{"formula": "slab of Pca2_1 Hf0.5Zr0.5O2(111) in contact on both sides with the (111) surface of short-circuited rhodium electrodes", "case": "6 cation planes thick, ordered alloy, fcc Rh strained to fit the film, abrupt single-domain model, polarization counted from cubic fluorite, with 1/2 O added for each outermost cation at its top interface, polarized toward the top interface", "xc": "PBEsol on r2SCAN+rVV10 geometries", "remark": "not checked against measurements; includes any change in the interface's reconstruction", "uncorrected ΔEox (stoichiometric → oxidised interface, vs. O2 at 0 K) [eV per O added]": -2.32}